Calculated properties

* Al6GaCuLa2 (space group P4mm, #99): LAK heat of formation -0.50 eV atom⁻¹
* In4AsPBi2 (space group I-4, #82), biaxially strained by +1.5% in the (001) plane, cell otherwise fixed: PET-MAD-S 1.6 (machine-learned potential) lowest zone-centre optic mode frequency (negative when imaginary) 38.58 cm^-1
* Pt5Mn (space group Cmmm, #65): SOGGA magnetization M 0.74 μ_B/atom
* GaPTe3Se (space group P1): r2SCANh cell volume per atom 32.2 Å³/atom
* Heusler HfCo2Sn (space group Fm-3m): DFT-HSE06 lowest zone-centre optic mode frequency (negative when imaginary) 163.2 cm^-1
* ZnCdMgS3 (space group R3m, #160), [11-20] axis strained by +2%, remaining dimensions unchanged: DFT-HSE06 calculated minimum direct energy gap 2.805 eV
* LiAlS2 (space group R-3m): DFT-HSE06 calculated density 2.588 g/cc, mean nearest-neighbour (NN) spacing 2.462 Å, lattice parameter along the a axis 3.476 Å, c lattice constant 18.03 Å, average Al-site bond length (6 nearest neighbors) 2.414 Å
* SrBa3N4Cl2 (space group P1, #1): DFT-r2SCAN calculated electronic band gap 0.00 eV
* SnHg2SiAs4 (space group I-4, #82), biaxially strained by +2% in the (001) plane, cell otherwise fixed: DFT-r2SCAN (remark: without LO-TO splitting) highest Γ-point phonon frequency 343 cm^-1
* TiNbGe2 (space group P2/m, #10): DFT-HSE06 heat of formation -0.42 eV atom⁻¹
* Al2In2NP3 (space group Pmm2, #25): DFT-HSE06 calculated electronic band gap 0.82 eV
* TiZnCs2Te4 (space group I-42m, #121): DFT-PBEsol effective mass of electrons 1.15 m_0